First-principles data

We ran HISS on the F-F pair (F_O–F_i) in InGaZnO4 (P2/m) (cation-ordered model, O sublattice site surrounded by 2 Ga + 2 Zn at 1.99 Å on average, spin moment 2 μB at charge +2 and 1 μB at charge +1, higher-energy local minimum at charge +1) (remark: such values missed their lab check) and found that its effective phonon energy (charge +2, along the +2/+1 configuration coordinate) is 30 meV, its relaxation energy (charge +1, from the geometry of charge +2) is 1.41 eV, its Huang Rhys factor (charge +1, from the geometry of charge +2) is 41, its effective phonon energy (charge +1, along the +2/+1 configuration coordinate) is 31 meV and its emission width at 0 K (electron capture at charge +2) is 0.53 eV.
When Zn replacing Zr (Zn_Zr) in monoclinic ZrO2 (spin-polarized, total moment 1 μB at charge state -1 and 0 μB at charge state -2) is calculated with DFT-HSE06 (remark: one charge is never the lowest (negative U); such values missed their lab check), the effective phonon energy (charge -1, along the -1/-2 configuration coordinate) is 31 meV, the relaxation energy (charge -2, from the geometry of charge -1) is 1.47 eV, the Huang Rhys factor (charge -2, from the geometry of charge -1) is 38, the effective phonon energy (charge -2, along the -1/-2 configuration coordinate) is 34 meV and the emission width at 0 K (electron capture at charge -1) is 0.61 eV.
We ran DFT-r2SCAN on the W-vacancy pair (W_Hf–V_Hf) in monoclinic HfO2 (total magnetic moment 1 μB for q = +1 and 0 μB for q = 0, metastable configuration at q = 0) (remark: one charge is never the lowest (negative U); such values missed their lab check) and found that its effective phonon energy (charge +1, along the +1/0 configuration coordinate) is 22 meV, its relaxation energy (charge 0, from the geometry of charge +1) is 1.45 eV, its Huang Rhys factor (charge 0, from the geometry of charge +1) is 49, its effective phonon energy (charge 0, along the +1/0 configuration coordinate) is 26 meV and its emission width at 0 K (electron capture at charge +1) is 0.50 eV.